Simulation summary

We ran RPBE//rev-vdW-DF2 on the reaction Ru(Me-amd)2(CO)2* → Ru(CH3NC(CH3)NCH2)(Me-amd)(CO)2* + H* on Ru(0001) precovered with 10.1 H per nm² (1.59 nm² cell, Me-amd: N,N'-dimethylacetamidinate) (remark: the search may have missed a lower arrangement of the layer; it binds differently on the clean surface) and found that its difference in gas-referenced transition-state energy between the covered and clean surfaces (covered − clean) is 0.99 eV.